DFT results

Fe4Pt2Pd3(100) surface (No. 12), d_slab = 12.0 Å / r²SCAN / work function 4.5 eV
CoPt2Ni(110) surface (No. 25), d_slab = 4.3 Å / r²SCAN+rVV10 / work function 5.4 eV
MoNi3(001) surface (No. 59), d_slab = 8.8 Å / PBEsol / work function 4.5 eV
CaRh2Al2 (P4/nmm), (100) surface, 6.4 Å film / r²SCAN / work function 4.0 eV
SrPdAuAs2, (100)-cut slab, slab thickness of about 9 Å, indexed in the ordered cell, Au atoms nearest the surface replaced with Cd / HSE06 (remark: doubtful) / work function 3.8 eV
YMnGe, (001)-cut slab, slab thickness of about 14 Å, indexed in the ordered cell, Y atoms nearest the surface replaced with Ga / HISS (remark: doubtful) / work function 4.7 eV
Sc3Co2Pd(110) surface (No. 123), d_slab = 4.4 Å / PBEsol+SOC / work function 3.6 eV
Ag3Te(11-20) surface (No. 194), d_slab = 9.2 Å / optB86b-vdW / work function 4.8 eV
VGeSb, (100)-cut slab, approximately 7 Å thick, indexed in the unit cell of the ordered structure / PBEsol / work function 4.5 eV
IrNi (I41/amd), (100) surface, 3.6 Å film / r²SCAN / work function 5.3 eV
CaYPd4Al2(11-20) surface (No. 187), d_slab = 10.8 Å / HSE12s / work function 3.7 eV
Sc6Ru5Co (Immm), (001) surface, 20.0 Å film / r²SCAN / work function 4.1 eV
RhInBi(110) surface (No. 216), d_slab = 20.5 Å / HSE12 / work function 4.4 eV
PdNi2P, (010)-cut slab, slab thickness of about 8 Å, indexed in the ordered cell, Pd atoms nearest the surface replaced with Pt / HSE06 / work function 5.1 eV
TiTa2Nb2 (C2/m), (110) surface, 4.3 Å film / r²SCAN / work function 4.1 eV
Ti2TaC2N(10-10) surface (No. 164), d_slab = 5.3 Å / N12 / work function 3.8 eV
Sc2PtPd(110) surface (No. 225), d_slab = 13.8 Å / r²SCAN / work function 3.6 eV
TaW3Mo8(001) surface (No. 71), d_slab = 14.2 Å / MS-B86bl / work function 3.8 eV
D019 Fe3Ga(10-10) surface, d_slab = 4.4 Å / GAM / work function 4.4 eV
MoRu2, (0001)-cut slab, ca. 13 Å thick / LDA / work function 5.0 eV
Mo2ReSe6 (Cm), sheet, 1 layer / MS-B86bl / work function 3.9 eV
Pt3Cu4 (C2/m), (100) surface, 5.2 Å film / PBEsol / work function 4.9 eV
Ni2Cu(001) surface (No. 141), d_slab = 10.5 Å / HISS (remark: doubtful) / work function 4.1 eV
Pd4Au3In2 (C2/m), (100) surface, 8.3 Å film / HSE06 / work function 4.6 eV
Ru4NiSi5 (C2/m), (100) surface, 11.7 Å film / PBEsol / work function 4.9 eV
WMoGe4, (110)-cut slab, ~9 Å thick, outermost Mo replaced by Ta / HSE12 / work function 4.2 eV
Pt5Pd3(110) surface (No. 123), d_slab = 3.9 Å / r²SCAN+rVV10 / work function 5.6 eV
SrIr2In2(100) surface (No. 139), d_slab = 9.0 Å / LDA / work function 4.0 eV
MgHfPt2Sb2(110) surface (No. 122), d_slab = 8.9 Å / PBEsol / work function 4.2 eV
W3Mo4(110) surface (No. 12), d_slab = 12.9 Å / PBEsol / work function 4.4 eV
MnAl2 (Fddd), (010) surface, 9.8 Å film / LDA / work function 4.9 eV
TiNb2Ru3 (P-3m1), (10-10) surface, 3.8 Å film / HISS / work function 3.9 eV